## Cs₂NiBrCl₅ [I4mm, tetragonal]
r²SCAN results
formation energy from the elements: -1.40 eV per atom

## MgSn₅Se₆ [C2/m, monoclinic]
DFT-LDA results
remark: doubtful: it includes the strain energy of another functional's geometry
formation energy from the elements: -0.53 eV per atom

## Pb₃MgSnSe₅ [R-3m, rhombohedral], R-3m-type order, 0% pairs of dissimilar atoms
PET-OMat-S (machine-learned potential) results
formation energy from the elements: -0.65 eV per atom

## Ti₅NbCo₆ [Immm, orthorhombic]
HSE results
formation energy from the elements: -0.09 eV per atom

## Ta₄VMn₅ [P4/mmm, tetragonal]
r²SCAN results
formation energy from the elements: -0.12 eV per atom

## Fe₂NiSn [P4/mmm, tetragonal]
r²SCAN results
formation energy from the elements: 0.02 eV per atom

## TaMoCo₅Pt [P4/mmm, tetragonal]
GGA-PBEsol results
formation energy from the elements: -0.22 eV per atom

## Mo₂SnC [R3m, rhombohedral]
r2SCAN+rVV10 results
remark: doubtful: it includes the strain energy of another functional's geometry
formation energy from the elements: 0.02 eV per atom